DFT results

4H-carborundum in P6_3mc, interstitial tungsten, total magnetization (μB): 1 for q = +3, 0 for q = +2 by r²SCAN + one-dimensional multiphonon theory with HSE06 coupling (remark: the repulsion is overstated; depends on where the coupling is taken; such values missed their lab check badly, and real capture can be far faster) → direct multiphonon-emission cross section for valence-band hole capture at 300 K, q = +2 2.3e-20 cm²
monoclinic hafnium(IV) oxide in P2_1/c, substitutional phosphorus on the hafnium site, total magnetization (μB): 1 for q = 0, 0 for q = -1 by DD-r²SCAN + one-dimensional multiphonon theory with HSE06 coupling (remark: one charge is never the lowest (negative U); such values missed their lab check badly, and real capture can be far faster) → direct multiphonon electron capture cross-section at 300 K, charge state 0 1.6e-20 cm²
beta-Si3N4 in P63/m, P on N's site, on the N site with 3 Si neighbours at a mean 1.74 Å, net spin 1 μB at charge +1 and 0 μB at charge 0, in a metastable form at charge +1 by DD-r²SCAN + one-dimensional multiphonon theory with HSE06 coupling (remark: one charge is never the lowest (negative U); one vibration describes it poorly; from an extrapolated curve; such values missed their lab check badly, and real capture can be far faster) → direct multiphonon-emission cross section for valence-band hole capture at 300 K, q = 0 6.4e-15 cm²
wurtzite gallium mononitride in P6_3mc, interstitial tungsten, M_tot = 2 μ_B at q = +2, M_tot = 1 μ_B at q = +1, metastable state at q = +2 by DD-r²SCAN + one-dimensional multiphonon theory with HSE06 coupling (remark: the carrier changes its orbital on the way; such values missed their lab check badly, and real capture can be far faster) → direct multiphonon electron capture cross-section at 300 K, charge state +2 1.1e-15 cm²
β-gallium sesquioxide, substitutional nitrogen on the oxygen site, 4-fold Ga-coordinated O site, mean distance 2.01 Å, total magnetic moment 1 μB for q = 0 and 0 μB for q = -1, metastable configuration for q = 0 by HISS + one-dimensional multiphonon theory with HSE06 coupling (remark: the host also self-traps holes; from an extrapolated curve; near or past the s-wave limit, so it only shows fast capture; such values missed their lab check badly, and real capture can be far faster) → direct multiphonon-emission cross section for valence-band hole capture at 300 K, q = -1 1.3e-15 cm²
diamond cubic Si in Fd-3m, interstitial Ge, net spin 0 μB at charge +2 and 1 μB at charge +1 by r²SCAN + one-dimensional multiphonon theory with HSE06 coupling (remark: one charge is never the lowest (negative U); from an extrapolated curve; near or past the s-wave limit, so it only shows fast capture; such values missed their lab check badly, and real capture can be far faster) → direct multiphonon electron capture cross-section at 300 K, charge state +2 4.7e-13 cm²
monoclinic indium gallium zinc oxide in P2/m, substitutional sulfur on the oxygen site, cation-ordered structure, O site coordinated by 2 Ga + 2 Zn, average distance 2.03 Å, total magnetic moment 1 μB for q = +1 and 0 μB for q = 0, metastable configuration for q = 0 by HISS + one-dimensional multiphonon theory with HSE06 coupling (remark: one charge is never the lowest (negative U); such values missed their lab check badly, and real capture can be far faster) → direct multiphonon-emission cross section for valence-band hole capture at 300 K, q = 0 8.1e-16 cm²